DFT results

Formula  Space group  Case  Method  Remark  Result
Mn5Fe2Pt3  #123  -  PET-OMat-S (machine-learned potential)  doubtful: it relaxed to a cell whose proportions differ from the given one's by over 8%; without LO-TO splitting  highest zone-center phonon 267 cm⁻¹
ordered Hg0.2Mg0.8S  #82  -  DSH  -  calculated smallest direct gap 4.129 eV
BaSrSn4  P2/m  -  SevenNet-0 (machine-learned potential)  without LO-TO splitting  highest zone-center phonon 137 cm⁻¹
Au3InBi  P3m1  +3% biaxial strain in the (0001) plane  DFT (r2SCAN)  -  lattice constant a 4.792 Å; lattice constant c 5.965 Å; density 12.80 g/cm³; mean distance to the nearest neighbour 2.835 Å; shortest distance from Au to its first shell of neighbours 2.812 Å; longest distance from Au to its first shell of neighbours 3.726 Å
CaCu2Sn2  #63  -  DFT-PBEsol  -  volume 20.9 Å³ per atom
C22H24S2  #2  under 0.5 GPa  r2SCAN+D3(BJ)  doubtful  electron effective mass 3.29 electron masses
Rh2Ni3  I4/mmm  -  DFT-PBEsol  -  formation energy 0.07 eV per atom
carbon ditelluride  #64  under 4 GPa  r2SCAN+D3(BJ)  -  lattice constant a 5.967 Å; lattice constant b 5.807 Å; lattice constant c 8.731 Å; density 5.867 g/cm³; mean distance to the nearest neighbour 1.918 Å; mean distance from the Te site to its first shell of neighbours 1.918 Å
Gd2CrO6  I-42m  -  CHGNet 0.3.0 (machine-learned potential)  -  shear modulus (Hill average) 11.07 GPa; Young's modulus (Hill average) 32.06 GPa; elastic constant C11 137.3 GPa; elastic constant C12 92.07 GPa; elastic constant C13 81.97 GPa; elastic constant C33 150.6 GPa
KAgPtF6  #149  -  hybrid DFT (HSE06)  doubtful  electron effective mass 4.48 electron masses
WRu3  #221  -  LAK  -  volume 14.5 Å³ per atom
NaSnAs  #186  -  DFT (r2SCAN)  -  volume 27.3 Å³ per atom
Cs2NiRhS4  #13  -2% axial strain in the [010] direction  HSE12  -  largest spin moment on one atom 1.401 μB
Sc4BiSe3  #65  -  hybrid DFT (HSE06)  -  density of states within about 0.4 eV of the Fermi level 0.422 states/eV per atom
RhSi2  Fm-3m  on the lattice of RhGe2  PET-MAD-S 1.6 (machine-learned potential)  -  bulk modulus 106 GPa
MnRhCl6  #5  collinear up-up-down state  DFT (LDA)  -  magnetic moment 0.17 μB per atom